{"compound": "Hf₂NiP₂", "space_group": "P6₃/mmc, hexagonal", "method": "r2SCAN", "mean Bader charge (Hf) [e]": 1.77, "mean Bader charge (Ni) [e]": -0.49, "mean Bader charge (P) [e]": -1.53}
{"compound": "MgTi₂FeIr₂Al₂", "space_group": "P4̄m2, tetragonal", "method": "r2SCAN", "net moment [μB/atom]": 0.00}
{"compound": "Sc₆IrTe₂", "space_group": "P6̄2m, hexagonal", "method": "r2SCAN", "magnetisation [T]": 0.048, "spin polarisation at Fermi level [%]": 6}
{"compound": "SiTe2", "space_group": "P21/c", "method": "r2SCAN+rVV10 shifted to the HSE06 gap", "calculated onset above band gap [eV]": 0.44, "onset of direct absorption at 10 per μm [eV]": 2.33, "direct absorption at 589 nm [per μm]": 4.9, "efficiency of an ideal solar cell 0.5 μm thick by direct absorption [%]": 19.9}
{"compound": "Ba₃Mg₇Au₄", "space_group": "C2/m, monoclinic", "method": "r2SCAN", "mean Bader charge (Ba) [e]": 1.13, "mean Bader charge (Mg) [e]": 1.06, "mean Bader charge (Au) [e]": -2.71}
{"compound": "BaBeUN₃", "space_group": "P2₁/m, monoclinic", "method": "r2SCAN", "distance to the next valence band of its spin [eV]": 0.07}
{"compound": "Ba₂US₆", "space_group": "P4₂/nmc, tetragonal", "method": "r2SCAN+rVV10", "energy above hull [meV/atom]": 0.0, "cohesive energy [eV/atom]": 4.99, "density [g/cm³]": 5.02, "formation energy with spin-orbit coupling [eV/atom]": -1.781}
{"compound": "CoZnSn", "space_group": "Pnma, orthorhombic", "method": "r2SCAN", "electrons per atom (filled shells, Sn 5p)": 3.2, "band centre from the Fermi level (filled shells, Sn 5p) [eV]": -3.44}